Q: What does r2SCAN+rVV10 give for monoclinic PtRh5Te12 in C2/m?
A: The states at the Fermi level is 0.45 per eV per atom.